Calculated properties

r²SCAN gives the Ti$_{\mathrm{Hf}}$–Al$_{\mathrm{Hf}}$ center in hafnium dioxide (HfO$_{2}$) (space group Pca2$_{1}$, No. 29) (lowest-energy configuration for each charge state) (remark: the pair may not be bound; the supercell may bias an open shell's anisotropy; not checked against measurements) a slope of the formation energy with tensile biaxial strain in the (001) plane (charge -3, Fermi level at the valence band top) of -58 meV/% and a slope of the formation energy with tensile strain under uniaxial stress along [100] (charge -3, Fermi level at the valence band top) of 1 meV/%.
DD-r²SCAN gives the Cu$_{\mathrm{i}}$–Al$_{\mathrm{Si}}$ center in α-quartz silicon dioxide (lowest-energy configuration for each charge state) (remark: the supercell may bias an open shell's anisotropy; not checked against measurements) a slope of the formation energy with tensile biaxial strain in the (001) plane (charge +1, Fermi level at the valence band top) of -88 meV/%, a slope of the formation energy with tensile strain under uniaxial stress along [100] (charge +1, Fermi level at the valence band top, minimum over orientations) of -79 meV/% and a slope of the formation energy with tensile strain under uniaxial stress along [100] (charge +1, Fermi level at the valence band top, maximum over orientations) of -13 meV/%.